{"compound": "interstitial C at the coincidence interface of tetragonal MoSi2(110) with O-terminated α-quartz SiO2(0001)", "system": "most stable site, one solute atom per 1.59 nm², matched at 9:7 surface cells, rotated by 19°, SiO2 strained by 4.4% and 4%", "method": "r2SCAN", "remark": "an idealized interface, with no sites tried inside the SiO2; the partner has distorted", "shortest C-Si distance from the solute [Å]": 1.80, "shortest C-Mo distance from the solute [Å]": 1.96, "Bader charge of the C solute [e]": -1.88, "Voronoi volume of the C solute [Å³]": 11.9}
{"compound": "C substituting for Si at the coincidence interface of tetragonal MoSi2(110) with two sheets of graphene", "system": "most stable site, one solute atom per 0.71 nm², matched at 4:13 surface cells, rotated by 13.9°, graphene strained by 2.1% and 1.8%", "method": "r2SCAN+rVV10", "remark": "an idealized interface, with no sites tried inside the graphene", "shortest C-Si distance from the solute [Å]": 1.85, "shortest C-Mo distance from the solute [Å]": 2.12, "Bader charge of the C solute [e]": -1.67, "Voronoi volume of the C solute [Å³]": 14.9}